Relaxed structures from a DFT study of an O vacancy near the interface of amorphous SiO2 on β-Ga2O3(010)

They can include metastable forms and reference structures, such as a clean host or a free molecule. Learned potentials proposed many of the starting structures, and made any amorphous part.

A periodic cell (Ga64O175Si40, charge +1, net moment 1 μB), relaxed in HSE06:
279
Lattice="12.2476 0 0 -2.7362 11.2917 0 0 0 24.9266" pbc="T T T"
O 1.216 3.105 0.117
O 9.94 2.733 0.435
O 8.751 5.125 0.362
Ga 6.724 5.094 0.546
Ga 9.755 6.741 0.503
O 7.623 10.503 0.52
Ga 0.219 4.544 0.573
Ga 4.111 0.897 0.672
O 6.116 1.349 0.82
O 5.26 4.161 0.804
O 4.598 7.034 0.797
O 8.394 8.079 0.789
O 3.998 9.616 0.811
O 1.12 6.099 0.91
O 2.218 0.679 1.025
O 0.509 8.782 0.976
Ga 5.577 10.397 0.989
Ga -2.157 11.235 1.014
Ga 2.876 6.423 1.228
O -1.521 6.826 2.069
O -0.73 4.148 2.171
Ga 0.399 7.46 2.22
Ga 2.904 9.559 2.226
O -2.248 9.815 2.202
O -0.001 1.198 2.314
Ga 4.447 3.843 2.324
O 6.917 5.912 2.289
Ga 7.086 1.558 2.399
O 3.772 2.137 2.388
O 7.831 3.246 2.385
Ga 9.743 3.424 2.384
Ga 5.656 7.231 2.406
O 6.331 8.956 2.373
O 1.783 10.969 2.353
O 8.351 0.215 2.505
Ga 1.879 1.788 2.472
O 3.16 5.157 2.523
O 2.425 7.733 2.51
Ga 8.258 9.101 2.491
Ga 0.263 4.33 3.74
O 9.232 4.841 3.749
Ga 9.863 6.589 3.71
Ga -1.098 9.959 3.718
Ga 11.227 0.913 3.784
O 10.017 2.285 3.827
O 1.513 2.995 3.847
Ga 7.225 4.598 3.76
O 0.02 8.526 3.789
O 3.947 9.664 3.844
O 2.264 0.422 3.901
Ga 4.29 0.704 3.874
O 6.104 1.336 3.918
O 5.403 4.016 3.91
O 0.857 6.08 3.851
O 4.717 6.96 3.935
O 8.595 7.913 3.865
Ga 5.766 10.24 3.939
O 7.812 10.463 3.879
Ga 2.861 6.354 4.015
O -0.059 1.115 5.349
Ga 1.768 1.739 5.347
Ga 9.706 3.469 5.339
O -0.711 4.077 5.288
O -1.471 6.753 5.3
Ga 0.352 7.386 5.348
O -2.066 9.739 5.313
Ga 7.113 1.473 5.432
O 3.746 2.009 5.396
O 7.741 3.218 5.357
Ga 4.379 3.774 5.432
O 6.999 5.732 5.351
Ga 5.76 7.079 5.447
O 2.336 7.652 5.425
O 6.332 8.866 5.391
Ga 8.341 9.131 5.383
Ga 2.962 9.416 5.359
O 1.722 10.766 5.396
O 8.315 0.09 5.458
O 3.138 5.137 5.468
O 9.958 2.223 6.807
O 1.52 2.91 6.835
Ga 0.301 4.276 6.803
Ga 7.202 4.513 6.848
O 9.209 4.748 6.82
Ga 9.756 6.525 6.813
O 8.566 7.918 6.842
O 2.272 0.386 6.914
Ga 4.241 0.631 6.911
Ga 11.185 0.879 6.86
O 6.055 1.228 6.921
O 0.881 6.026 6.907
O 0.099 8.507 6.91
O 3.929 9.577 6.926
Ga -1.08 9.902 6.867
Ga 5.784 10.143 6.91
O 7.817 10.421 6.894
O 5.353 3.941 6.994
Ga 2.892 6.295 6.987
O 4.759 6.877 6.974
Ga 1.753 1.724 8.292
O 7.721 3.1 8.329
Ga 9.725 3.357 8.291
O -0.693 3.975 8.317
Ga 8.318 9.105 8.341
O 8.274 0.053 8.426
O -0.037 1.014 8.391
O 7.077 5.699 8.383
O -1.509 6.651 8.369
Ga 0.329 7.272 8.426
O 2.312 7.609 8.446
O 6.306 8.833 8.415
O -2.077 9.662 8.408
Ga 7.021 1.386 8.463
O 3.716 2.016 8.5
O 3.114 5.104 8.491
Ga 5.794 7.021 8.511
Ga 2.917 9.376 8.458
O 1.698 10.759 8.49
Ga 4.408 3.8 8.615
O 9.304 4.587 9.743
O 10.076 2.118 9.829
O 1.398 2.78 9.838
Ga 7.332 4.383 9.84
O 8.512 7.834 9.768
Ga 11.248 0.759 9.937
Ga 0.244 4.194 9.857
Ga 9.704 6.421 9.855
Ga 5.763 10.143 9.857
O 7.792 10.378 9.885
O 2.245 0.198 10.017
Ga 4.159 0.713 9.973
O 5.983 1.222 9.99
O 0.851 5.907 9.968
Ga 2.857 6.307 9.993
O 4.757 6.888 10.009
O -0.12 8.227 10.033
O 3.906 9.617 9.988
Ga -1.116 9.721 9.977
O 5.493 4.141 10.08
O 7.819 3.122 11.214
Ga 9.68 3.259 11.233
Ga 1.736 1.652 11.272
O 2.341 7.558 11.346
Ga 8.104 8.791 11.298
O 3.456 5.067 11.384
Ga 5.285 5.734 11.355
O 7.238 5.741 11.36
O 9.858 9.629 11.446
O 8.149 0.137 11.479
Ga 6.97 1.559 11.514
O 3.56 1.898 11.454
O -0.692 3.82 11.464
O 6.287 9.172 11.518
O 0.034 0.86 11.622
Ga 3.021 9.215 11.586
O 9.866 6.195 11.658
Ga 0.54 7.167 11.651
O 1.564 10.368 11.834
Ga 3.397 3.53 12.246
Si 8.422 6.276 12.405
Si -2.279 10.819 12.539
O 1.573 3.173 12.631
Si 5.523 10.188 12.568
O -0.116 8.496 12.723
Si 0.242 4.16 12.806
O 0.537 5.699 12.811
O 8.141 7.782 12.827
O 9.679 2.389 12.893
O -0.736 11.067 12.935
O 5.919 1.484 12.957
O 4.125 9.57 12.973
Si 0.506 9.928 13.01
O 5.149 6.216 13.132
O 4.675 3.71 13.732
O 8.55 5.256 13.682
O 8.995 10.629 13.774
O 6.381 10.682 13.827
O -0.537 3.547 14.136
Si 5.758 2.458 14.17
Si 10.441 2.577 14.248
Si 4.652 5.346 14.346
O 7.186 3.127 14.54
O 1.072 9.927 14.525
Si 7.696 10.923 14.7
Si 8.298 4.215 14.835
O 3.115 5.456 14.851
O 10.549 1.229 15.113
O 5.152 1.748 15.447
O 5.731 5.384 15.53
O 1.371 7.426 15.586
Si 1.309 9.044 15.856
O 7.673 9.932 15.946
Si 2.391 6.257 16.087
O 8.141 4.874 16.282
O 7.252 7.339 16.443
O 5.25 9.068 16.543
O 2.738 9.466 16.479
Si 6.826 5.808 16.645
O 3.654 7.001 16.779
Si 6.817 8.854 16.801
O 3.162 1.473 17.038
Si 4.694 1.96 16.971
O 0.205 9.407 16.979
O 1.667 5.207 17.107
Si 3.868 8.561 17.177
O 4.813 3.524 17.375
O 5.632 1.121 17.98
O 6.304 5.478 18.134
O 0.857 1.841 18.297
O 10.579 2.101 18.368
O 7.016 9.059 18.365
O 8.826 10.931 18.448
Si 2.384 1.371 18.452
O 8.034 1.944 18.523
Si 0.033 9.644 18.574
Si 5.377 4.276 18.712
O -0.468 5.331 18.743
Si 1.141 5.44 18.651
O 3.752 8.584 18.792
Si 11.784 1.177 18.912
O 1.634 6.942 18.935
O -0.4 11.144 18.933
O -1.129 8.643 19.038
Si 6.575 1.673 19.181
Si 9.317 2.628 19.227
O 9.44 4.233 19.305
O 1.381 9.423 19.434
Si 7.889 9.95 19.356
O 3.166 2.321 19.486
O 6.141 3.179 19.614
Si 2.399 8.184 19.607
O 4.189 4.782 19.669
O 1.691 4.437 19.801
Si 10.596 5.233 19.846
O 9.858 6.636 20.056
Si 10.161 8.195 20.239
O 8.761 8.957 20.243
Si 3.075 3.74 20.274
O 6.954 10.815 20.341
O 6.488 0.663 20.418
O 11.715 1.127 20.543
O 9.333 2.091 20.75
O 2.68 7.8 21.13
Si 10.227 0.814 21.192
O -0.987 4.827 21.276
O -1.412 8.553 21.654
Si 5.767 0.354 21.845
O 4.256 0.911 21.82
O 3.298 3.393 21.834
O 3.236 10.081 22.17
Si 2.871 8.557 22.542
O 10.111 0.55 22.729
Si 11.114 4.204 22.744
Si 3.463 2.002 22.752
O -0.26 2.85 22.833
O 1.928 1.475 22.944
O 9.528 3.845 22.943
O 6.557 1.204 22.962
O 4.093 7.716 23.244
Si -1.872 8.697 23.18
O 1.536 8.416 23.44
O 8.833 9.286 23.362
Si 0.774 2.111 23.838
O 10.34 7.26 23.854
O -0.848 9.695 23.925
O -0.818 5.011 24.102
O 6.379 6.25 24.064
O 4.093 2.193 24.192
Si 5.305 7.415 24.235
O 6.233 8.793 24.291
Si 7.021 1.577 24.416
O 7.5 3.152 24.388
Si 9.011 3.737 24.442
O -0.135 0.881 24.502
Ga 10.212 0.958 24.456
Si 0.709 9.425 24.458
O 1.542 10.766 24.464
Si 7.807 9.102 24.568
O 8.348 0.664 24.77

A periodic cell (Ga64O175Si40), relaxed in HSE06:
279
Lattice="12.2476 0 0 -2.7362 11.2917 0 0 0 24.9266" pbc="T T T"
O 1.217 3.11 0.105
O 9.942 2.733 0.426
O 8.754 5.128 0.36
Ga 6.726 5.095 0.549
Ga 9.757 6.745 0.509
O 7.628 10.507 0.516
Ga 0.221 4.546 0.569
Ga 4.111 0.903 0.673
O 6.119 1.351 0.819
O 5.257 4.167 0.798
O 4.601 7.039 0.795
O 8.397 8.081 0.79
O 4.003 9.623 0.81
O 1.122 6.101 0.904
O 2.215 0.682 1.02
O 0.497 8.775 0.969
Ga 5.583 10.4 0.992
Ga -2.161 11.239 1.015
Ga 2.877 6.428 1.225
O -1.52 6.826 2.074
O -0.727 4.148 2.165
Ga 0.4 7.461 2.225
Ga 2.91 9.566 2.228
O -2.247 9.817 2.202
O -0.002 1.202 2.311
Ga 4.446 3.846 2.32
O 6.919 5.913 2.288
Ga 7.089 1.561 2.401
O 3.773 2.138 2.376
O 7.832 3.248 2.377
Ga 9.744 3.43 2.385
Ga 5.659 7.233 2.407
O 6.334 8.958 2.367
O 1.784 10.971 2.356
O 8.353 0.217 2.506
Ga 1.883 1.783 2.475
O 3.162 5.162 2.519
O 2.426 7.739 2.503
Ga 8.26 9.104 2.498
Ga 0.267 4.329 3.736
O 9.233 4.844 3.741
Ga 9.864 6.591 3.719
Ga -1.099 9.957 3.725
Ga 11.226 0.917 3.784
O 10.017 2.289 3.824
O 1.517 2.994 3.842
Ga 7.226 4.593 3.768
O 0.856 6.082 3.84
O 0.018 8.524 3.792
O 3.949 9.666 3.842
O 2.265 0.42 3.896
Ga 4.294 0.703 3.883
O 6.108 1.336 3.919
O 5.402 4.015 3.903
O 4.718 6.962 3.933
O 8.597 7.916 3.868
Ga 5.769 10.241 3.946
O 7.813 10.466 3.875
Ga 2.861 6.357 4.015
O -0.058 1.116 5.345
O 7.741 3.219 5.344
Ga 9.709 3.471 5.345
O -0.706 4.076 5.28
O 6.998 5.729 5.349
O -1.472 6.752 5.307
O -2.065 9.74 5.317
Ga 7.114 1.474 5.439
Ga 1.772 1.734 5.351
O 3.748 2.008 5.383
Ga 4.378 3.774 5.43
Ga 5.761 7.078 5.449
Ga 0.352 7.382 5.36
O 2.334 7.655 5.414
O 6.333 8.864 5.383
Ga 8.341 9.132 5.396
Ga 2.962 9.416 5.36
O 1.725 10.768 5.398
O 8.314 0.089 5.46
O 3.139 5.138 5.462
O 9.959 2.224 6.8
O 1.526 2.907 6.829
Ga 0.306 4.271 6.801
O 9.209 4.749 6.808
Ga 9.756 6.525 6.829
O 8.567 7.921 6.849
O 2.274 0.382 6.904
Ga 4.245 0.627 6.929
Ga 11.185 0.879 6.86
O 6.057 1.227 6.924
Ga 7.204 4.511 6.858
O 0.881 6.024 6.892
O 0.097 8.503 6.915
O 3.93 9.573 6.922
Ga -1.081 9.899 6.879
Ga 5.783 10.142 6.92
O 7.816 10.422 6.886
O 5.352 3.938 6.985
Ga 2.893 6.291 6.992
O 4.759 6.874 6.971
Ga 1.758 1.718 8.295
O 7.719 3.098 8.312
Ga 9.727 3.351 8.302
O -0.691 3.974 8.306
O 8.264 0.049 8.425
O -0.03 1.009 8.379
O 7.081 5.701 8.377
O -1.513 6.65 8.383
Ga 0.327 7.265 8.443
O 2.313 7.604 8.434
O 6.301 8.829 8.406
Ga 8.313 9.106 8.36
O -2.078 9.658 8.415
Ga 7.018 1.388 8.476
O 3.724 2.004 8.488
O 3.117 5.094 8.481
Ga 5.796 7.016 8.514
Ga 2.921 9.368 8.459
O 1.702 10.75 8.491
Ga 4.412 3.791 8.615
O 9.305 4.577 9.739
O 10.075 2.104 9.797
O 1.405 2.786 9.821
O 8.508 7.829 9.775
Ga 11.25 0.752 9.93
Ga 0.239 4.193 9.854
Ga 7.349 4.38 9.856
O 0.855 5.907 9.941
Ga 9.694 6.406 9.875
Ga 5.77 10.147 9.867
O 7.786 10.378 9.86
O 2.245 0.195 10.005
Ga 4.158 0.699 9.995
O 5.979 1.212 9.998
Ga 2.857 6.288 9.997
O 4.754 6.875 10.004
O -0.119 8.229 10.042
O 3.909 9.601 9.984
Ga -1.125 9.718 9.993
O 5.506 4.133 10.062
O 7.83 3.095 11.196
Ga 1.728 1.667 11.269
Ga 9.696 3.18 11.267
O 2.335 7.548 11.339
Ga 8.108 8.742 11.335
O 3.554 1.9 11.447
O -0.693 3.82 11.434
O 3.461 5.041 11.361
Ga 5.29 5.719 11.353
O 7.236 5.73 11.351
O 8.129 0.112 11.471
Ga 6.97 1.551 11.532
O 6.3 9.169 11.517
O 9.842 9.621 11.455
O 0.045 0.85 11.583
Ga 3.019 9.204 11.581
O 9.856 6.201 11.672
Ga 0.537 7.149 11.665
O 1.561 10.366 11.824
Ga 3.381 3.526 12.27
Si 8.415 6.227 12.447
Si -2.298 10.828 12.539
O 1.56 3.157 12.623
Si 5.524 10.174 12.575
O -0.105 8.49 12.729
O 9.782 2.249 12.829
Si 0.202 4.131 12.817
O 0.544 5.67 12.787
O 8.122 7.743 12.853
O -0.746 11.057 12.927
O 5.903 1.498 12.957
O 4.123 9.546 12.966
Si 0.501 9.93 13.005
O 5.124 6.225 13.115
O 4.659 3.719 13.731
O 8.508 5.205 13.684
O 6.362 10.664 13.836
O 8.972 10.658 13.765
O -0.591 3.546 14.107
Si 5.774 2.48 14.178
Si 10.27 2.676 14.297
Si 4.653 5.354 14.339
O 1.075 9.935 14.519
O 7.156 3.154 14.574
Si 7.675 10.988 14.701
O 3.106 5.469 14.836
Si 8.464 4.083 14.852
O 10.488 1.262 15.122
O 5.116 1.742 15.425
O 5.7 5.419 15.536
O 1.366 7.435 15.583
Si 1.318 9.054 15.85
O 7.673 9.954 15.93
Si 2.388 6.26 16.073
O 8.16 4.854 16.258
O 7.28 7.336 16.409
O 5.264 9.053 16.54
O 2.75 9.469 16.472
Si 6.872 5.79 16.59
O 3.64 7.001 16.784
Si 6.842 8.848 16.765
O 3.162 1.469 17.046
Si 4.692 1.963 16.951
O 0.22 9.422 16.981
O 1.666 5.214 17.102
Si 3.88 8.557 17.167
O 4.806 3.525 17.363
O 5.638 1.126 17.962
O 6.33 5.479 18.095
O 0.872 1.851 18.325
O 7.047 9.046 18.337
O 10.594 2.101 18.383
O 8.848 10.931 18.446
Si 2.397 1.374 18.463
O 8.048 1.927 18.524
Si 1.15 5.441 18.645
Si 0.046 9.651 18.574
Si 5.399 4.291 18.677
O -0.457 5.321 18.747
O 3.759 8.585 18.786
Si 11.797 1.174 18.918
O 1.629 6.946 18.942
O -0.39 11.147 18.949
O -1.114 8.645 19.038
Si 6.578 1.679 19.162
Si 9.324 2.62 19.228
O 9.443 4.226 19.319
Si 7.9 9.943 19.333
O 1.392 9.428 19.437
O 3.187 2.321 19.495
O 6.156 3.188 19.588
Si 2.408 8.186 19.6
O 4.215 4.789 19.654
O 1.715 4.444 19.796
Si 10.601 5.229 19.841
O 9.867 6.635 20.048
Si 10.168 8.194 20.23
O 8.771 8.96 20.238
Si 3.105 3.75 20.263
O 6.959 10.805 20.321
O 6.481 0.675 20.409
O 11.72 1.111 20.551
O 9.338 2.08 20.753
O 2.692 7.806 21.126
Si 10.227 0.797 21.184
O -0.983 4.831 21.276
O -1.409 8.541 21.652
Si 5.77 0.362 21.836
O 4.258 0.913 21.823
O 3.321 3.407 21.828
O 3.242 10.09 22.168
Si 2.878 8.564 22.537
O 10.107 0.524 22.721
Si 3.469 2.014 22.744
Si 11.111 4.204 22.739
O -0.273 2.844 22.831
O 1.93 1.492 22.93
O 9.524 3.852 22.939
O 6.56 1.208 22.958
O 4.098 7.723 23.243
Si -1.866 8.694 23.177
O 1.544 8.423 23.437
O 8.839 9.283 23.362
Si 0.774 2.113 23.829
O 10.35 7.263 23.862
O -0.841 9.7 23.912
O -0.816 5.01 24.096
O 6.381 6.251 24.064
O 4.093 2.196 24.189
Si 5.309 7.419 24.234
O 6.239 8.794 24.288
Ga 10.214 0.958 24.442
Si 7.023 1.578 24.414
O 7.501 3.154 24.386
Si 9.011 3.739 24.44
O -0.132 0.881 24.494
Si 0.711 9.426 24.457
O 1.545 10.766 24.472
Si 7.812 9.103 24.567
O 8.351 0.666 24.767
